With transition-state theory on PBEsol with r²SCAN+rVV10's prefactor, we obtain for a single rhodium adatom at the B-type step edge, with its triangular microfacet, on silver (111) (remark: the same calculation in r2SCAN+rVV10 missed its lab check on barriers; the adatom is metastable, as it's lower once it enters or rearranges the surface) a hopping rate per path for step descent at 25 °C of 0.0016 s⁻¹, a hopping rate per path for step descent at 100 °C of 1.8 s⁻¹, a hopping rate per path for step descent at 250 °C of 5100 s⁻¹ and a hopping rate per path for step descent at 400 °C of 420000 s⁻¹.
With transition-state theory on r²SCAN+rVV10 with PBEsol's prefactor, we obtain for a single iridium adatom at the B-type step edge, with its triangular microfacet, on hafnium (0001) (remark: this method missed its lab check on barriers; the adatom is metastable, as it's lower once it enters or rearranges the surface; the program warned about an electronic state; the slab's magnetism may be an artefact) a hopping rate per path for step descent at 25 °C of 1.3e-22 s⁻¹, a hopping rate per path for step descent at 100 °C of 1e-15 s⁻¹, a hopping rate per path for step descent at 250 °C of 7.1e-08 s⁻¹ and a hopping rate per path for step descent at 400 °C of 0.0016 s⁻¹.